Calculated properties

DFT-PBE gives RuCoNi2Si8 in P2/m a volume of 14 Å³ per atom.
DFT-r2SCAN gives HfZr3S8 in I-42m (at 0.5 GPa) a volume of 21 Å³ per atom.
DFT-PBE predicts that ZrMoN2 in P-3m1 (+1% biaxial strain in the (11-20) plane) has a volume of 11 Å³ per atom.
PET-OMat-S (machine-learned potential) gives Mn2NiAuSb2 in R3m (at 4 GPa) a volume of 19 Å³ per atom.
PBE+D3(BJ) predicts that NbSbCl in P3m1 has a volume of 22 Å³ per atom.
DFT-PBE predicts that MgAgCd2 in Fm-3m has a volume of 20 Å³ per atom.
MACE-MPA-0+D3(BJ) (machine-learned potential) predicts that ZrTiO4 in I41/amd (+0.5% biaxial strain in the (100) plane) has a volume of 13 Å³ per atom.
PET-OMAD-S (machine-learned potential) gives In4NAs3 in R3m (-1.2% biaxial strain in the (10-10) plane) a volume of 25 Å³ per atom.
MACE-MPA-0 (machine-learned potential) gives BaSrNb2O6 in Fm-3m a volume of 14 Å³ per atom.
DFT-PBEsol predicts that Nb3V2N5 in Amm2 (-1% biaxial strain in the (100) plane) has a volume of 10 Å³ per atom.
DFT-PBEsol predicts that InGa3As4 in Amm2 (+3% biaxial strain in the (001) plane) has a volume of 25 Å³ per atom.
DFT-r2SCAN predicts that InBAs2 in P-4m2 has a volume of 20 Å³ per atom.